At the r2SCAN+SOC level, Pd3La4O8 (I4/mmm, No. 139) (+1.6% biaxial strain in the (001) plane) shows a D(E) averaged from about 0.4 eV below to about 0.4 eV above EF of 0.152 states/eV per atom.

According to DFT (PBEsol), PdCo4 (C2/m, No. 12) has a D(E) averaged from about 0.4 eV below to about 0.4 eV above EF of 1.049 states/eV per atom, a spin polarisation of the electronic states near the Fermi level of -64.77 % and a maximum local spin moment of 1.774 Bohr magnetons.

According to SG4, Mn2VTa (Cmmm, No. 65) has a D(E) averaged from about 0.4 eV below to about 0.4 eV above EF of 0.468 states/eV per atom.

According to rMS-RPBEl, MoMgSe4 (C2/c, No. 15) (-3% biaxial strain in the (010) plane) has a D(E) averaged from about 0.4 eV below to about 0.4 eV above EF of 0.402 states/eV per atom.

At the r2SCAN meta-GGA level, EuLaZnIn (Imm2) shows a D(E) averaged from about 0.4 eV below to about 0.4 eV above EF of 1.682 states/eV per atom, a spin polarisation of the electronic states near the Fermi level of 68.32 %, an ω_max(Γ) of the simulation cell of 118.6 cm^-1 and a maximum local spin moment of 6.952 Bohr magnetons.

At the SCAN level, Nb5TiN6 (R32, No. 155) shows a D(E) averaged from about 0.4 eV below to about 0.4 eV above EF of 0.328 states/eV per atom.

At the DFT (PBEsol) level, In2Ga4P3Bi3 (P3m1, No. 156) shows a D(E) averaged from about 0.4 eV below to about 0.4 eV above EF of 0.159 states/eV per atom, a polycrystalline shear modulus in the Voigt-Reuss-Hill approximation of 21.57 GPa, a Young's modulus E in the Hill approximation of 56.80 GPa, a second-order elastic constant C11 of 81.33 GPa, a second-order elastic constant C12 of 38.46 GPa and a second-order elastic constant C13 of 32.07 GPa.

At the vdW-DF3-opt2 level, Ga4Au3Ag3Ca2 (Imm2, No. 44) shows a D(E) averaged from about 0.4 eV below to about 0.4 eV above EF of 0.352 states/eV per atom and an energy of mixing ΔE_mix (reference states: CaAg3Ga2 and CaAu3Ga2, both in space group Cmmm) of -20.25 meV per atom.

According to rVV10, VCr2S6 (P-31m) has a D(E) averaged from about 0.4 eV below to about 0.4 eV above EF of 0.657 states/eV per atom, a spin polarisation of the electronic states near the Fermi level of 71.38 %, an ω_max(Γ) of the simulation cell of 331.3 cm^-1 and a maximum local spin moment of 2.352 Bohr magnetons.

At the DFT (PBEsol) level, Ni4Mn3Cu (Fmm2) (remark: doubtful) shows a D(E) averaged from about 0.4 eV below to about 0.4 eV above EF of 1.093 states/eV per atom, a spin polarisation of the electronic states near the Fermi level of 2.56 %, a polycrystalline shear modulus in the Voigt-Reuss-Hill approximation of 81.57 GPa, a Young's modulus E in the Hill approximation of 209.7 GPa, an ω_max(Γ) of the simulation cell of 311.8 cm^-1 and a maximum local spin moment of 2.773 Bohr magnetons.

At the LDA (VWN) level, Ca4SnP (P4/mmm) shows a D(E) averaged from about 0.4 eV below to about 0.4 eV above EF of 0.418 states/eV per atom.

At the r2SCAN meta-GGA level, NbW3Si8 (Pmmm) shows a D(E) averaged from about 0.4 eV below to about 0.4 eV above EF of 0.206 states/eV per atom.